Task: estimate the DSH result for CaO2 in Pna21 (-2% biaxial strain in the (001) plane).
Answer: calculated smallest direct gap 8.292 eV

Task: estimate the PET-MAD-S 1.6+D3(BJ) (machine-learned potential) result for BTeF in Amm2, #38.
Answer: bulk modulus 16 GPa

Task: estimate the HSE12s result for Nb2IrPt5 in I4/mmm, #139 (-3% [100] uniaxial strain).
Answer: volume 15.1 Å³ per atom

Q: What does r²SCAN give for Cu2Pb3GeAs6 in P1?
A: The volume is 26.0 Å³ per atom.